First-principles data

Compound; Symmetry; Functional; Result
SrAg3In3; Pmmn; r2SCAN meta-GGA; "reflectivity (450 nm) 65 %; reflectivity (550 nm) 64 %; reflectivity (633 nm) 70 %; reflectivity (650 nm) 71 %"
Y3RhIn3Ge2; P-62m; r2SCAN meta-GGA; "occupation n_4d per Y atom 2.1; centroid of the occupied Y 4d PDOS (EF = 0) -2.65 eV; occupation n_4d per Rh atom 8.4; centroid of the occupied Rh 4d PDOS (EF = 0) -2.75 eV; occupation n_5s per In atom 1.0; centroid of the occupied In 5s PDOS (EF = 0) -6.61 eV"